[BEEF-vdW on rev-vdW-DF2 geometries] (0001) surface of β-Si3N4 with OH and NH coverages of 6.0 and 6.0 nm⁻², ordered monolayer of the silanetriol C8H20O3Si (O-H* + R-Si(OH)3 → O-Si(OH)2R* + H2O, R = octyl), coverage 2 molecules nm⁻², 1 per surface cell (remark: this kind of calculation missed its lab check; such changes were mostly too negative; the silanes aren't cross-linked): change in work function on coating (the step in the vacuum level, with no band bending) = -0.80 eV
[rev-vdW-DF2] hydroxylated (0001) surface of α-Al2O3 with a bridging OH coverage of 15.3 per nm², ordered monolayer of the silanetriol C8H20O3Si (O-H* + R-Si(OH)3 → O-Si(OH)2R* + H2O, R = octyl), coverage 3.41 molecules nm⁻², 2 per surface cell (remark: this kind of calculation missed its lab check; such changes were mostly too negative; the silanes aren't cross-linked): change in work function on coating (the step in the vacuum level, with no band bending) = 1.55 eV
[optB88-vdW on rev-vdW-DF2 geometries] adsorbate-free Co(0001) surface, ordered monolayer of the sulfonic acid C4H10O3S (R-SO3H → RSO3* + ½ H2, R = butyl), coverage 4.76 molecules nm⁻², 1 per surface cell (remark: this kind of calculation missed its lab check; such changes were mostly too negative; noisy by about 0.05 eV): change in work function on coating = -0.74 eV
[optB88-vdW on rev-vdW-DF2 geometries] bare Mo(110), ordered monolayer of the carboxylic acid C11H5F17O2 (R-COOH → RCOO* + ½ H2, R = 1H,1H,2H,2H-perfluorodecyl), 2.86 molecules per nm², 1 per cell (remark: this kind of calculation missed its lab check; such changes were mostly too negative; noisy by about 0.05 eV; a carboxylate has bent over, and binds through its carbon too): change in work function on coating = 0.75 eV
[BEEF-vdW on rev-vdW-DF2 geometries] adsorbate-free Cu(111) surface, ordered monolayer of the carboxylic acid C12H22O2 (R-COOH → RCOO* + ½ H2, R = undec-10-enyl), coverage 5.21 molecules nm⁻², 2 per surface cell (remark: this kind of calculation missed its lab check; such changes were mostly too negative): change in work function on coating = -0.48 eV
[rev-vdW-DF2] clean (101) facet of anatase-phase TiO2, ordered monolayer of the phosphonic acid C8H19O3P (R-PO(OH)2 → RPO3H* + H*, R = octyl, H* on a surface anion), coverage 5.17 molecules nm⁻², 2 per surface cell (remark: this kind of calculation missed its lab check; such changes were mostly too negative; protons moved, so the layer isn't quite the equation's product): change in work function on coating (the step in the vacuum level, with no band bending) = -1.45 eV
[rev-vdW-DF2] pristine (111) face of Cu2O, ordered monolayer of the phosphonic acid C18H39O3P (R-PO(OH)2 → RPO3H* + H*, R = octadecyl, H* on a surface anion), coverage 3.23 molecules nm⁻², 1 per surface cell (remark: this kind of calculation missed its lab check; such changes were mostly too negative; a non-stoichiometric surface may be more stable; includes a rearrangement of the surface): change in work function on coating (the step in the vacuum level, with no band bending) = -0.89 eV
[rev-vdW-DF2] bare TiN(100), ordered monolayer of the amine C18H39N (R-NH2 → RNH2*, R = octadecyl), 3.2 molecules per nm², 2 per cell (remark: this kind of calculation missed its lab check; such changes were mostly too negative): change in work function on coating = -1.61 eV
[rev-vdW-DF2] adsorbate-free monoclinic ZrO2(-111) surface, ordered monolayer of the carboxylic acid C5H10O2 (R-COOH → RCOO* + H*, R = butyl, H* on a surface anion), coverage 2.25 molecules nm⁻², 1 per surface cell (remark: this kind of calculation missed its lab check; such changes were mostly too negative): change in work function on coating (the step in the vacuum level, with no band bending) = -1.39 eV
[optB88-vdW on rev-vdW-DF2 geometries] adsorbate-free Au(111) surface, ordered monolayer of the phosphonic acid C10H6F17O3P (R-PO(OH)2 → RPO3H* + ½ H2, R = 1H,1H,2H,2H-perfluorodecyl), coverage 2.75 molecules nm⁻², 1 per surface cell (remark: this kind of calculation missed its lab check; such changes were mostly too negative; noisy by about 0.05 eV; without the herringbone reconstruction): change in work function on coating = 0.85 eV
[r²SCAN+rVV10 on rev-vdW-DF2 geometries] bare monoclinic HfO2(-111), ordered monolayer of the thiol C12H26S (R-SH → RS* + H*, R = dodecyl, H* on a surface anion), 2.29 molecules per nm², 1 per cell (remark: this kind of calculation missed its lab check; such changes were mostly too negative): change in work function on coating (the step in the vacuum level, with no band bending) = -0.81 eV
[rev-vdW-DF2] α-quartz SiO2(0001) with a surface concentration of geminal silanols of 9.7 × 10¹⁴ cm⁻², ordered monolayer of the aminosilane C10H17NSi (O-H* + R-SiMe2(NMe2) → O-SiMe2R* + HNMe2, R = phenyl), coverage 3.25 molecules nm⁻², 2 per surface cell (remark: this kind of calculation missed its lab check; such changes were mostly too negative; includes a rearrangement of the surface): change in work function on coating (the step in the vacuum level, with no band bending) = -1.47 eV